At the transition-state theory on rev-vdW-DF2//r2SCAN+rVV10 level, tetrakis(dimethylamido)molybdenum adsorbed on a full inhibitor layer of acetylacetone (enol) (bound by Hacac + NH2* → C5H7O2* + NH3; 3.4 per nm²), less one molecule per cell, on amorphous Si3N4 with 4.3 NH2 and 4.3 NH per nm² (1.16 nm² cell) (remark: not checked against measurements; one patch of a glass that a learned potential made; the slab has a lower form; with estimated vibrations) shows a Arrhenius activation energy of molecular desorption (250 °C) of 0.96 eV, a log10 of the rate constant of molecular desorption in s⁻¹ (150 °C) of 8.3, a log10 of the rate constant of molecular desorption in s⁻¹ (250 °C) of 10.5 and a log10 of the rate constant of molecular desorption in s⁻¹ (350 °C) of 12.0.
At the HSE06 on r2SCAN+rVV10 geometries level, a free-standing HfO$_{2}$ slab (parent phase: polar orthorhombic Pca21, orientation: (011), cation layers: 8) (P ∥ c, F⁻(ads) on the P+ face and H⁺(ads) on the P− face, 1 of each per 37 Å² cell) (remark: this method missed its lab check; sensitive to the arrangement of H; the k-mesh can miss a band edge) shows an ionisation energy (from the bulk band edge, polarization's positive face) of 9.57 eV and an ionisation energy (from the bulk band edge, polarization's negative face) of 6.84 eV.